Al-doped Si (1×10¹⁵ cm⁻³) at +0.35% strain | effective-mass theory with HSE06 parameters and dopant level (remark: the next with an even envelope) | energy gap to the next level: 25.6 meV